Simulation summary

According to DFT-PBEsol, a (110) film of InSb (with a thickness of about 9 Å) has an ionization potential (IP) of 4.6 eV.
At the HSE06@PBE level, a (100)-oriented ordered Mg<sub>0.5</sub>Zn<sub>0.5</sub>O surface in Pmn2<sub>1</sub> (9.8 Å thick film) shows an ionization potential (IP) of 7.2 eV.
According to DFT-PBEsol, the (001) surface of α-cristobalite SiO2 in P41212 (7.0 Å film) has an ionization potential (IP) of 8.1 eV. In experiments on SiO2 (amorphous), the ionisation energy is 9.4 eV.
At the HSE06@PBE level, a (010)-oriented monoclinic NaOH surface (15.2 Å thick film) shows an ionization potential (IP) of 5.4 eV.
At the DFT (LDA) level, a sheet of CdPSe3 in R-3 (2 layers) shows an ionization potential (IP) of 5.9 eV.
At the DFT-PBEsol level, the (010) surface of CuInSeS in Cc (4.0 Å film) shows an ionization potential (IP) of 5.4 eV.
At the MS2 level, a (11-20)-oriented AlBNP surface in P3m1 (11.1 Å thick film) shows an ionization potential (IP) of 5.1 eV.
At the HSE06@PBE level, a (11-20)-oriented Na<sub>2</sub>PdC<sub>2</sub> surface in P-3m1 (4.5 Å thick film) shows an ionization potential (IP) of 3.9 eV.
At the DFT-PBE level, a (11-20)-oriented ordered Ge<sub>0.5</sub>SiSn<sub>0.5</sub>C surface in P3m1 (7.0 Å thick film) shows an ionization potential (IP) of 4.4 eV.
According to PBE+D3(BJ), a (11-20)-oriented Ga<sub>2</sub>NP surface in R3m (5.3 Å thick film) has an ionization potential (IP) of 5.2 eV.
At the PBE+D3(BJ) level, a sheet of ordered MoS<sub>0.5</sub>Se<sub>1.5</sub> in C2/m (number of layers: 1) (remark: doubtful) shows an ionization potential (IP) of 5.6 eV.
According to DFT-PBEsol, a (010)-oriented Cu<sub>2</sub>GeSe<sub>3</sub> surface in Cc (11.8 Å thick film) has an ionization potential (IP) of 4.9 eV.